First-principles data

PBEsol run on Ba2N2Br (C2/c) finished: bulk modulus = 41 GPa
HISS run on AgIn2AlF6 (Fm-3m) finished: electron effective mass = 0.51 m_e
HSEsol run on CrPt4 (I4/m) (remark: not the ground state) finished: density of states within about 0.2 eV of the Fermi level = 0.611 states/eV per atom, spin polarisation near the Fermi level = 32.77 %, largest spin moment on one atom = 3.505 μB
PBEsol run on La5PdSn2 (I4/mmm) (remark: doubtful: the cell and its end members may not have kept one structure) finished: energy of mixing from Pd3Sn and La3Sn in the Pm-3m structure = 12.82 meV/atom